With DFT-LDA, we obtain for a sheet of Ga4Te2SeS (+1.2% biaxial strain in its plane) (remark: doubtful) a conduction band minimum below the vacuum level of 4.31 eV.